First-principles data

- Mo-site Al at the commensurate MoSi2(110)/TaN(0001) heterointerface, with tetragonal MoSi2 and Ta-terminated TaN of WC type, 1 solute per 0.71 nm², 4:9 surface unit cell match, twist angle 0.1°, TaN strain 2.8% and 2.5%: RPBE (remark: not checked against measurements; an idealized interface, with no sites tried inside the TaN) energy change on moving the solute from a substitutional site in bulk MoSi2 to the most stable segregation site -1.88 eV
- P substituted for Mo at the coincidence interface of tetragonal MoSi2(110) and the TiN(001) surface, substitutional at the most loosely packed Mo site, 1.06 nm² per solute, 6:12 supercell matching, rotation 1.7°, in-plane strain in TiN of 2.7% and -3.8%: DFT (r2SCAN) (remark: not checked against measurements; an idealized interface, with no sites tried inside the TiN; the solute relaxes over 1 Å off that site) segregation energy E_seg (zero: solute substituting in bulk MoSi2, negative: bound) -4.01 eV